Simulation summary

Calculations on TaSi$_5$C$_6$ [P3m1] with WC yield a calculated bandgap energy of 0.00 eV.

Calculations on cadmium magnesium sulfide (Cd$_4$MgS$_5$) [R3m] with TASK yield an electron band mass of 0.24 m_e.

Calculations on NaAlPoTe [Ima2] with r2SCAN+D3(BJ)-ATM yield an electron band mass of 0.28 m_e.

With HSE06, we obtain for the Sr-Hf-Pt compound SrHfPt [P4/nmm] a formation energy from the elements of -0.78 eV/atom.

Calculations on Ca$_2$Mn$_2$Rh$_2$AsP$_3$ [C2] with PET-OMat-S (machine-learned potential) yield a V/N of 16.2 Å³ per atom.

Calculations on ZnTe (zinc telluride) [P6$_4$22] (+0.75% uniaxial deformation along [0001]) with r2SCAN yield a lowest optical phonon frequency at Γ (imaginary shown as negative) of 51.94 cm⁻¹.

With r2SCAN, we obtain for SrSc2HfO6 [R-3] (remark: doubtful) a hole effective mass (harmonic mean over directions) of 1.155 m_e.

Calculations on the Li-Cu-Ni compound Li$_2$Cu$_3$Ni$_3$ [Fmmm] with PBEsol yield a K$_0$ of 133 GPa.

Calculations on Rb$_2$TiF$_6$ (rubidium hexafluorotitanate(IV)) [Fm-3m] (at the lattice parameters of Cs$_2$TiF$_6$) with B3PW91 yield a calculated E$_g$^dir of 7.484 eV and a median ħω of optical transitions of 15.15 eV.

With rSCAN, we obtain for the Sc-Hf-Ir-Ag compound ScHfIrAg [F-43m] an electronic DOS in a window of about ±0.2 eV centered on the Fermi energy of 0.696 states/eV per atom and a Fermi-surface average of v$_F$ of 3.970 10⁵ m/s.

With PBEsol, we obtain for tin silicide (SnSi$_3$) [Pmma] (-2% uniaxial deformation along [001]) a V/N of 22.9 Å³ per atom.

With r2SCAN, we obtain for strontium lead telluride (SrPb$_5$Te$_6$) [C2/m] a shortest Sr–X distance (X in the first shell) of 3.315 Å and a longest center-to-vertex distance in the Sr coordination polyhedron of 3.321 Å.